Relaxed structures from a DFT study of CH2CCH adsorbed on Ni/Si-terminated NiSi(111) precovered with 13.0 O per nm²

They can include metastable forms and reference structures, such as a clean host or a free molecule. Learned potentials proposed many of the starting structures, and made any amorphous part.

A slab (C3H3Ni42O15Si48), relaxed in rev-vdW-DF2 with the first 51 atoms held:
111
Lattice="12.2077 0 0 -3.6401 9.4845 0 0 0 25" pbc="T T F"
Si 10.925 0.632 6
Si 5.643 3.794 6
Si 0.36 6.955 6
Ni 10.224 2.833 6.214
Ni 4.942 5.995 6.214
Ni -0.341 9.156 6.214
Si 5.426 0.475 6.349
Si 0.144 3.637 6.349
Si 7.069 6.798 6.349
Si 1.746 1.488 6.425
Si 8.671 4.65 6.425
Si 3.389 7.811 6.425
Ni 3.874 2.291 6.56
Ni -1.409 5.453 6.56
Ni 5.516 8.614 6.56
Si 8.455 1.331 6.774
Si 3.172 4.492 6.774
Si -2.11 7.654 6.774
Ni 6.365 2.25 7.511
Ni 1.083 5.412 7.511
Ni 8.008 8.573 7.511
Ni -0.119 1.743 7.78
Ni 6.806 4.905 7.78
Ni 1.523 8.066 7.78
Si 9.998 2.662 8.517
Si 4.716 5.824 8.517
Si -0.567 8.985 8.517
Ni 2.372 1.702 8.731
Ni 9.297 4.863 8.731
Ni 4.015 8.025 8.731
Si 6.102 0.357 8.942
Si 4.499 2.505 8.866
Si 0.82 3.518 8.942
Si -0.783 5.667 8.866
Si 7.745 6.68 8.942
Si 6.142 8.828 8.866
Ni 8.229 1.16 9.077
Ni 2.947 4.321 9.077
Ni -2.336 7.483 9.077
Si 0.603 0.2 9.291
Si 7.528 3.361 9.291
Si 2.246 6.522 9.291
Ni 10.721 1.119 10.028
Ni 5.438 4.28 10.028
Ni 0.156 7.441 10.028
Ni 4.236 0.612 10.296
Ni -1.046 3.773 10.296
Ni 5.879 6.934 10.296
Si 2.147 1.531 11.033
Si 9.072 4.692 11.033
Si 3.789 7.854 11.033
Ni 6.674 0.541 11.195
Ni 8.391 6.872 11.272
Si 8.825 1.303 11.393
Si 5.118 2.305 11.419
Ni 1.36 3.68 11.351
Si 3.474 4.464 11.427
Si -0.063 5.488 11.458
Si -1.743 7.732 11.479
Si 6.863 8.606 11.464
Ni 0.442 0.042 11.573
Ni 2.06 6.298 11.569
Ni 7.265 3.021 11.695
Si 1.409 8.526 11.69
Si -0.402 2.351 11.915
Si 6.657 5.384 11.88
Ni 4.489 6.21 12.298
Ni 9.72 3.101 12.363
Ni 2.822 0.063 12.579
Ni 4.991 8.994 12.688
Ni 3.155 2.59 12.837
Ni 5.124 3.942 12.902
Ni -1.88 5.645 12.921
Ni -0.042 7.254 12.87
Ni 10.794 0.662 13.039
Si 8.328 6.374 13.542
Ni 1.269 9.115 13.747
Si 1.388 3.504 13.845
Si 0.715 0.578 13.889
Si 7.096 1.973 13.853
Ni 6.916 4.759 14.024
Si 3.295 6.863 14.119
O 4.947 7.477 14.108
Ni 11.149 2.693 14.221
Si 9.063 4.001 14.302
O 8.103 0.764 14.421
O 5.672 1.4 14.485
O 0.85 2.119 14.698
O 0.8 4.809 14.663
O 7.675 7.392 14.677
O 2.419 8.037 14.703
Si 4.138 2.023 14.838
O 7.616 3.164 14.921
Si -0.59 5.79 14.912
Si -0.709 8.813 14.913
Si 9.672 0.778 15.032
O -2.367 9.008 15.033
O 3.386 5.578 15.139
Si 4.813 4.74 15.155
Si 6.144 7.385 15.276
O -0.393 7.325 15.605
O 3.538 0.697 15.699
C 10.112 3.635 15.796
O 4.46 3.296 15.899
O 5.808 5.918 15.983
O 6.077 8.867 15.989
C 10.271 2.269 16.073
C -1.361 4.801 16.376
H 10.969 1.986 16.877
H -2.051 5.478 16.909
H -0.536 4.524 17.055

A slab (C3H3Ni42O15Si48), relaxed in rev-vdW-DF2 with the first 51 atoms held:
111
Lattice="12.2077 0 0 -3.6401 9.4845 0 0 0 25" pbc="T T F"
Si 10.925 0.632 6
Si 5.643 3.794 6
Si 0.36 6.955 6
Ni 10.224 2.833 6.214
Ni 4.942 5.995 6.214
Ni -0.341 9.156 6.214
Si 5.426 0.475 6.349
Si 0.144 3.637 6.349
Si 7.069 6.798 6.349
Si 1.746 1.488 6.425
Si 8.671 4.65 6.425
Si 3.389 7.811 6.425
Ni 3.874 2.291 6.56
Ni -1.409 5.453 6.56
Ni 5.516 8.614 6.56
Si 8.455 1.331 6.774
Si 3.172 4.492 6.774
Si -2.11 7.654 6.774
Ni 6.365 2.25 7.511
Ni 1.083 5.412 7.511
Ni 8.008 8.573 7.511
Ni -0.119 1.743 7.78
Ni 6.806 4.905 7.78
Ni 1.523 8.066 7.78
Si 9.998 2.662 8.517
Si 4.716 5.824 8.517
Si -0.567 8.985 8.517
Ni 2.372 1.702 8.731
Ni 9.297 4.863 8.731
Ni 4.015 8.025 8.731
Si 6.102 0.357 8.942
Si 4.499 2.505 8.866
Si 0.82 3.518 8.942
Si -0.783 5.667 8.866
Si 7.745 6.68 8.942
Si 6.142 8.828 8.866
Ni 8.229 1.16 9.077
Ni 2.947 4.321 9.077
Ni -2.336 7.483 9.077
Si 0.603 0.2 9.291
Si 7.528 3.361 9.291
Si 2.246 6.522 9.291
Ni 10.721 1.119 10.028
Ni 5.438 4.28 10.028
Ni 0.156 7.441 10.028
Ni 4.236 0.612 10.296
Ni -1.046 3.773 10.296
Ni 5.879 6.934 10.296
Si 2.147 1.531 11.033
Si 9.072 4.692 11.033
Si 3.789 7.854 11.033
Ni 1.392 3.748 11.199
Si 3.502 4.512 11.335
Si 5.223 2.381 11.445
Si -0.074 5.556 11.368
Ni 8.371 6.823 11.367
Si 7.022 8.645 11.366
Si 8.815 1.266 11.5
Ni 7.4 3.085 11.45
Ni 6.661 0.517 11.576
Si -1.704 7.647 11.551
Ni 2.031 6.352 11.652
Si 6.608 5.247 11.793
Si 1.296 8.565 11.843
Ni 0.51 0.119 11.851
Si -0.251 2.362 11.877
Ni 4.446 6.209 12.434
Ni -0.717 9.421 12.416
Ni 9.732 3.132 12.536
Ni 3.331 2.7 12.628
Ni 5.163 8.633 12.604
Ni -1.891 5.585 12.729
Ni 10.573 0.831 12.898
Ni 0.073 7.265 13.24
Ni 6.063 3.042 13.478
Ni 0.562 4.99 13.535
Si 8.539 6.468 13.694
Si 4.333 4.374 13.758
Si 6.624 0.088 13.883
Ni 6.234 5.502 13.945
Ni -0.674 2.842 13.988
Si 2.372 6.503 14.02
O 3.009 1.399 14.118
Si 1.386 0.676 14.165
O 5.661 7.422 14.284
O 5.623 1.316 14.523
O 2.675 8.072 14.549
Si 6.805 8.579 14.481
O 7.947 0.569 14.691
Si 9.386 4.172 14.663
O 8.005 5.188 14.732
O 8.201 7.754 14.65
Si 9.378 1.36 14.758
O 0.798 2.013 15.081
Si 1.321 3.65 15.124
Si -0.462 8.248 15.245
Si 4.195 1.389 15.32
C 3.371 5.41 15.275
O -1.947 9.004 15.299
C 3.139 3.99 15.422
O 8.981 2.777 15.488
Si -0.355 5.43 15.596
O 10.251 0.234 15.675
O 10.312 4.934 15.798
H 4.113 5.937 15.892
O 0.435 9.427 16.039
O -0.32 6.946 16.244
C 3.96 3.013 16.268
O 0.608 4.371 16.463
H 4.94 3.432 16.557
H 3.412 2.794 17.204

A slab (C3H3Ni42O15Si48), relaxed in rev-vdW-DF2 with the first 51 atoms held:
111
Lattice="12.2077 0 0 -3.6401 9.4845 0 0 0 25" pbc="T T F"
Si 10.925 0.632 6
Si 5.643 3.794 6
Si 0.36 6.955 6
Ni 10.224 2.833 6.214
Ni 4.942 5.995 6.214
Ni -0.341 9.156 6.214
Si 5.426 0.475 6.349
Si 0.144 3.637 6.349
Si 7.069 6.798 6.349
Si 1.746 1.488 6.425
Si 8.671 4.65 6.425
Si 3.389 7.811 6.425
Ni 3.874 2.291 6.56
Ni -1.409 5.453 6.56
Ni 5.516 8.614 6.56
Si 8.455 1.331 6.774
Si 3.172 4.492 6.774
Si -2.11 7.654 6.774
Ni 6.365 2.25 7.511
Ni 1.083 5.412 7.511
Ni 8.008 8.573 7.511
Ni -0.119 1.743 7.78
Ni 6.806 4.905 7.78
Ni 1.523 8.066 7.78
Si 9.998 2.662 8.517
Si 4.716 5.824 8.517
Si -0.567 8.985 8.517
Ni 2.372 1.702 8.731
Ni 9.297 4.863 8.731
Ni 4.015 8.025 8.731
Si 6.102 0.357 8.942
Si 4.499 2.505 8.866
Si 0.82 3.518 8.942
Si -0.783 5.667 8.866
Si 7.745 6.68 8.942
Si 6.142 8.828 8.866
Ni 8.229 1.16 9.077
Ni 2.947 4.321 9.077
Ni -2.336 7.483 9.077
Si 0.603 0.2 9.291
Si 7.528 3.361 9.291
Si 2.246 6.522 9.291
Ni 10.721 1.119 10.028
Ni 5.438 4.28 10.028
Ni 0.156 7.441 10.028
Ni 4.236 0.612 10.296
Ni -1.046 3.773 10.296
Ni 5.879 6.934 10.296
Si 2.147 1.531 11.033
Si 9.072 4.692 11.033
Si 3.789 7.854 11.033
Ni 6.68 0.548 11.192
Ni 1.37 3.688 11.321
Ni 8.386 6.879 11.307
Si 8.814 1.336 11.382
Si 5.111 2.303 11.421
Si 3.484 4.529 11.414
Si 6.864 8.628 11.43
Si -0.077 5.491 11.459
Si -1.721 7.711 11.513
Ni 0.451 0.035 11.584
Ni 2.035 6.314 11.626
Ni 7.256 3.043 11.713
Si 1.395 8.557 11.693
Si -0.385 2.368 11.924
Si 6.641 5.421 11.895
Ni 9.73 3.11 12.37
Ni 4.459 6.294 12.426
Ni 2.845 0.044 12.568
Ni 4.979 9.006 12.658
Ni 3.145 2.606 12.812
Ni 5.12 3.976 12.844
Ni -1.895 5.683 12.904
Ni 0.045 7.227 12.929
Ni 10.775 0.683 13.013
Si 8.332 6.367 13.607
O 5.21 7.473 13.813
Ni 1.295 9.135 13.768
Si 0.676 0.507 13.888
Si 7.042 1.984 13.858
Si 1.348 3.416 13.854
Si 2.658 6.669 13.877
Ni 6.905 4.749 14.018
Ni 11.143 2.674 14.248
Si 9.013 3.973 14.298
O 8.063 0.768 14.373
O 5.629 1.409 14.51
O 2.552 8.076 14.623
O 0.83 2.026 14.713
O 0.651 4.671 14.682
Si 4.078 2.022 14.819
O 7.734 7.293 14.841
O 7.564 3.15 14.944
Si -0.668 5.759 14.919
Si -0.694 8.789 14.908
Si 9.62 0.767 15.008
Si 4.627 4.791 15.01
O 3.136 5.515 14.959
O -2.358 8.93 14.995
Si 6.103 7.372 15.157
O -0.374 7.291 15.603
O 3.489 0.699 15.7
O 4.352 3.35 15.813
C 10.052 3.615 15.8
O 5.596 5.935 15.848
O 6.008 8.84 15.912
C 10.217 2.251 16.072
C -1.459 4.799 16.392
H 10.89 1.962 16.896
H 10.029 5.472 16.89
H -0.649 4.548 17.098

A slab (C3H3Ni42O15Si48), relaxed in rev-vdW-DF2 with the first 51 atoms held:
111
Lattice="12.2077 0 0 -3.6401 9.4845 0 0 0 25" pbc="T T F"
Si 10.925 0.632 6
Si 5.643 3.794 6
Si 0.36 6.955 6
Ni 10.224 2.833 6.214
Ni 4.942 5.995 6.214
Ni -0.341 9.156 6.214
Si 5.426 0.475 6.349
Si 0.144 3.637 6.349
Si 7.069 6.798 6.349
Si 1.746 1.488 6.425
Si 8.671 4.65 6.425
Si 3.389 7.811 6.425
Ni 3.874 2.291 6.56
Ni -1.409 5.453 6.56
Ni 5.516 8.614 6.56
Si 8.455 1.331 6.774
Si 3.172 4.492 6.774
Si -2.11 7.654 6.774
Ni 6.365 2.25 7.511
Ni 1.083 5.412 7.511
Ni 8.008 8.573 7.511
Ni -0.119 1.743 7.78
Ni 6.806 4.905 7.78
Ni 1.523 8.066 7.78
Si 9.998 2.662 8.517
Si 4.716 5.824 8.517
Si -0.567 8.985 8.517
Ni 2.372 1.702 8.731
Ni 9.297 4.863 8.731
Ni 4.015 8.025 8.731
Si 6.102 0.357 8.942
Si 4.499 2.505 8.866
Si 0.82 3.518 8.942
Si -0.783 5.667 8.866
Si 7.745 6.68 8.942
Si 6.142 8.828 8.866
Ni 8.229 1.16 9.077
Ni 2.947 4.321 9.077
Ni -2.336 7.483 9.077
Si 0.603 0.2 9.291
Si 7.528 3.361 9.291
Si 2.246 6.522 9.291
Ni 10.721 1.119 10.028
Ni 5.438 4.28 10.028
Ni 0.156 7.441 10.028
Ni 4.236 0.612 10.296
Ni -1.046 3.773 10.296
Ni 5.879 6.934 10.296
Si 2.147 1.531 11.033
Si 9.072 4.692 11.033
Si 3.789 7.854 11.033
Ni 1.404 3.749 11.212
Ni 8.405 6.854 11.315
Si 5.203 2.383 11.363
Si 3.525 4.533 11.39
Si -0.065 5.556 11.372
Si 7 8.652 11.371
Si 8.799 1.315 11.514
Ni 7.366 3.153 11.495
Si -1.686 7.655 11.574
Ni 6.63 0.524 11.672
Si 6.633 5.352 11.749
Ni 2.051 6.341 11.67
Ni 0.496 0.107 11.827
Si 1.288 8.542 11.849
Si -0.258 2.346 11.861
Ni -0.704 9.434 12.423
Ni 9.776 3.13 12.517
Ni 3.341 2.622 12.618
Ni 4.535 6.21 12.553
Ni 5.077 8.743 12.568
Ni -1.896 5.603 12.724
Ni 10.583 0.791 12.963
Ni 0.059 7.259 13.26
Ni 5.999 2.511 13.397
Ni 0.571 4.985 13.542
Si 4.425 4.208 13.721
Si 8.401 6.241 13.666
Ni 6.46 4.862 13.859
Si 6.635 0.013 13.988
Ni -0.649 2.8 13.989
Si 2.415 6.436 14.018
Si 1.263 0.634 14.133
O 2.919 1.329 14.117
O 5.363 7.466 14.109
Si 6.656 8.402 14.431
O 2.647 7.992 14.608
O 5.495 1.082 14.662
Si 9.537 4.021 14.711
O 7.966 7.473 14.651
O 7.856 0.676 14.846
O 8.087 4.907 14.764
Si 9.397 1.213 14.853
O 0.776 1.977 15.119
Si 1.322 3.614 15.116
C 3.436 5.322 15.226
O -2.128 8.87 15.183
Si -0.598 8.198 15.259
Si 4.055 1.303 15.374
C 3.15 3.935 15.418
O 9.294 2.647 15.627
Si -0.316 5.423 15.613
O 6.54 9.472 15.694
O -1.857 4.943 15.802
H 4.23 5.827 15.796
O 0.156 9.4 16.153
C 3.919 2.948 16.283
O -0.344 6.927 16.273
O 0.655 4.363 16.466
H 4.921 3.314 16.566
H 3.351 2.777 17.218

A slab (Ni42O15Si48), relaxed in rev-vdW-DF2 with the first 51 atoms held:
105
Lattice="12.2077 0 0 -3.6401 9.4845 0 0 0 25" pbc="T T F"
Si 10.925 0.632 6
Si 5.643 3.794 6
Si 0.36 6.955 6
Ni 10.224 2.833 6.214
Ni 4.942 5.995 6.214
Ni -0.341 9.156 6.214
Si 5.426 0.475 6.349
Si 0.144 3.637 6.349
Si 7.069 6.798 6.349
Si 1.746 1.488 6.425
Si 8.671 4.65 6.425
Si 3.389 7.811 6.425
Ni 3.874 2.291 6.56
Ni -1.409 5.453 6.56
Ni 5.516 8.614 6.56
Si 8.455 1.331 6.774
Si 3.172 4.492 6.774
Si -2.11 7.654 6.774
Ni 6.365 2.25 7.511
Ni 1.083 5.412 7.511
Ni 8.008 8.573 7.511
Ni -0.119 1.743 7.78
Ni 6.806 4.905 7.78
Ni 1.523 8.066 7.78
Si 9.998 2.662 8.517
Si 4.716 5.824 8.517
Si -0.567 8.985 8.517
Ni 2.372 1.702 8.731
Ni 9.297 4.863 8.731
Ni 4.015 8.025 8.731
Si 6.102 0.357 8.942
Si 4.499 2.505 8.866
Si 0.82 3.518 8.942
Si -0.783 5.667 8.866
Si 7.745 6.68 8.942
Si 6.142 8.828 8.866
Ni 8.229 1.16 9.077
Ni 2.947 4.321 9.077
Ni -2.336 7.483 9.077
Si 0.603 0.2 9.291
Si 7.528 3.361 9.291
Si 2.246 6.522 9.291
Ni 10.721 1.119 10.028
Ni 5.438 4.28 10.028
Ni 0.156 7.441 10.028
Ni 4.236 0.612 10.296
Ni -1.046 3.773 10.296
Ni 5.879 6.934 10.296
Si 2.147 1.531 11.033
Si 9.072 4.692 11.033
Si 3.789 7.854 11.033
Ni 6.705 0.552 11.142
Ni 8.317 6.922 11.278
Si 3.516 4.39 11.419
Si -0.072 5.489 11.433
Si -1.803 7.802 11.409
Si 8.857 1.39 11.486
Ni 7.271 3.047 11.486
Ni 1.355 3.687 11.471
Si 6.798 8.647 11.464
Ni 0.38 0.073 11.577
Si 5.125 2.242 11.585
Ni 2.09 6.332 11.672
Si -0.395 2.286 11.805
Si 6.662 5.338 11.814
Si 1.44 8.618 11.767
Ni 4.568 6.073 12.244
Ni 9.85 3.153 12.538
Ni 2.766 0.113 12.63
Ni -0.065 7.296 12.726
Ni 4.9 9.009 12.676
Ni -2.061 5.763 12.816
Ni 3.233 2.655 12.933
Ni 10.681 0.736 13.013
Ni 5.537 3.83 13.179
Ni 7.96 4.339 13.468
Si 8.197 6.506 13.559
Si 0.57 0.553 13.86
Si 1.302 3.489 13.896
Si 2.941 6.769 13.894
O 4.669 7.309 13.914
Ni 1.146 9.127 13.892
O 7.788 0.861 14.336
Si 6.804 2.23 14.409
Si -0.521 5.986 14.45
O 0.658 2.097 14.667
O 0.437 4.668 14.746
O 7.287 7.217 14.707
O 2.288 7.961 14.731
Si 9.344 0.511 14.838
O 3.045 5.406 14.827
Si -0.921 8.735 14.926
O 5.484 1.371 14.965
Si 3.887 1.915 15.026
Ni 10.884 2.038 14.989
O -2.594 8.888 14.957
Si 9.298 3.447 15.092
Si 4.479 4.595 15.075
Si 5.729 7.212 15.215
O 7.687 3.109 15.561
O -0.651 7.191 15.6
O 3.206 0.595 15.825
O 5.363 5.783 15.914
O 5.567 8.693 15.899
O 4.037 3.28 15.999
